crystal & case & method & remark & Ga 2p3/2 chemical shift referenced to the substrate's own Ga 2p3/2 line [eV] \\
\hline
clean amorphous InGaZnO₄ & surface Ga atom (bonded to H and 3 O; 1.9 Å below the adsorbate-free surface's top heavy atom) beside reacted trisilylamine (split into H8NSi3 (on O and Zn) and H (on Ga)), coverage 0.86 per nm² & HSE06 ΔSCF on r2SCAN+rVV10 geometries & its lab check passed, but had no case like this; one small patch, and a learned potential made the glass; other products may be lower & -0.10 \\